Computed values

LAK on r2SCAN geometries predicts that an O atom (bonded to 1 In, 1 Ga and 1 Zn; 3.04 Å from the defect) at an O vacancy holding one H (charge -1; as H on metal; the missing O was bonded to 2 In, 1 Ga and 1 Zn; nearest metals In at 1.6 Å, In at 2.0 Å, Zn at 2.2 Å, Ga at 3.3 Å and Ga at 3.4 Å) in InGaZnO4 in the amorphous state (remark: such values missed their lab check; a learned potential made the glass; metals trap two of the electrons, and in HSE06 such forms are almost never as stable as charge +1) has a C_Q (e²qQ/h) of ¹⁷O of 3.82 MHz.